MnP-type FeP
functional: r2SCAN+rVV10
net spin moment: 0.00 Bohr magnetons per atom

AsNiV [F-43m], at the lattice parameters of VNiSb
functional: DFT-r2SCAN
net spin moment: 0.67 Bohr magnetons per atom

Cs2VPbCl6 [Fm-3m]
functional: LAK
net spin moment: 0.30 Bohr magnetons per atom

Cl2NiO8, nanosheet
functional: PBEsol+U
net spin moment: 0.18 Bohr magnetons per atom

CrIn2O5 [Cmcm]
functional: DFT-r2SCAN
net spin moment: 0.25 Bohr magnetons per atom

CoCuNiPt [Pmmm]
functional: DFT-PBEsol
net spin moment: 0.72 Bohr magnetons per atom

kappa-Fe3AlC [Pm-3m], +1.5% uniaxial strain along [001]
functional: DFT-r2SCAN
net spin moment: 1.05 Bohr magnetons per atom

CoCrO4 [Pnma]
functional: DFT-PBEsol
net spin moment: 0.13 Bohr magnetons per atom

Cs2H6MnTl [Fm-3m]
functional: vdW-DF-C09
net spin moment: 0.35 Bohr magnetons per atom

MnAu3B2C2 [P-6m2], on the lattice of MnRh3B2C2
functional: DFT (LDA)
net spin moment: 0.12 Bohr magnetons per atom

MnNi [Amm2]
functional: vdW-DF-C09
net spin moment: 0.00 Bohr magnetons per atom

AgCo [P63/mmc], at the lattice parameters of CoPd
functional: DFT-PBE
net spin moment: 0.81 Bohr magnetons per atom

Fe2Ni2Pd3Rh [Pmmm]
functional: DFT-PBEsol
net spin moment: 1.17 Bohr magnetons per atom

AlBi2O6Ru [I4/m]
functional: DFT-PBEsol
net spin moment: 0.10 Bohr magnetons per atom

O2V(B) [C2/m], (001) biaxial strain, ε = +0.8%
functional: DFT-PBE
net spin moment: 0.33 Bohr magnetons per atom

Fe2CoPt [Amm2], +3% uniaxial strain along [001], other dimensions held
functional: DFT-r2SCAN
net spin moment: 2.07 Bohr magnetons per atom